Computed values

1. gas-phase insertion Ru(CH3)Cp(CO)2 + SiH2 → Ru(SiH2CH3)Cp(CO)2: PW6B95-D3(BJ)//ωB97X-D3(BJ) (remark: the same calculation in ωB97M-V missed its lab check on transition metals' reaction enthalpies) heat of reaction ΔH at 298 K -356.9 kJ/mol